Simulation summary

formula; space group; case; functional; density of states within about 0.2 eV of the Fermi level [states/eV per atom]
Ir7Al3; C2/m; with the lattice vectors of Pt7Al3; DFT-PBEsol; 0.715